DFT results

formula & symmetry & case & functional & remark & conduction-band effective mass [mₑ] \\
\hline
MnBr$_{2}$ & C2/m & - & rVV10 & doubtful & 1.95 \\
GeInSbTe$_{4}$ & - & isolated sheet & DFT-PBE & - & 0.24 \\